{"formula": "HgZnSe2", "sg": "Cm", "case": "at 1 GPa", "xc": "DFT-r2SCAN", "first-shell Hg bond distance (max.) [Å]": 2.658, "volume change [%]": -1.667}
{"formula": "Cd₂Hg₃S₃Se₂", "sg": "No. 44", "case": "(001) plane strained biaxially by +1.2%", "xc": "DFT-r2SCAN", "first-shell Hg bond distance (max.) [Å]": 2.667, "perpendicular strain ε⊥ along the (001) normal [%]": -1.863}
{"formula": "BeHgS₂", "sg": "No. 8", "case": "(001) plane strained biaxially by +1.5%", "xc": "DFT-r2SCAN", "first-shell Hg bond distance (max.) [Å]": 2.575, "perpendicular strain ε⊥ along the (001) normal [%]": -1.287}
{"formula": "BeHgZnS3", "sg": "Imm2", "case": "+1.5% biaxial strain in the (100) plane", "xc": "DFT-r2SCAN", "first-shell Hg bond distance (max.) [Å]": 2.557, "perpendicular strain ε⊥ along the (100) normal [%]": -1.124}
{"formula": "Pt₃Au₆ZnHg₂", "sg": "No. 35", "case": "(100) plane strained biaxially by -1%", "xc": "DFT-r2SCAN", "first-shell Hg bond distance (max.) [Å]": 3.009, "perpendicular strain ε⊥ along the (100) normal [%]": 1.485}
{"formula": "MgHgBeS₃", "sg": "No. 44", "xc": "DFT-HSE06", "first-shell Hg bond distance (max.) [Å]": 2.536}
{"formula": "Cd₂HgSe₃", "sg": "No. 9", "case": "(001) plane strained biaxially by +1.5%", "xc": "DFT-r2SCAN", "first-shell Hg bond distance (max.) [Å]": 2.698, "perpendicular strain ε⊥ along the (001) normal [%]": -1.348}
{"formula": "HgSnSe", "sg": "No. 67", "xc": "DFT-r2SCAN", "first-shell Hg bond distance (max.) [Å]": 3.629}
{"formula": "MgCd2HgTe4", "sg": "Pm", "case": "at 2 GPa", "xc": "DFT-HSE06", "first-shell Hg bond distance (max.) [Å]": 2.809, "volume change [%]": -4.507}
{"formula": "HgZnSeS", "sg": "Cc", "case": "+1.2% uniaxial strain along [010]", "xc": "DFT-HSE06", "first-shell Hg bond distance (max.) [Å]": 2.659, "strain averaged over the two transverse directions [%]": -0.391}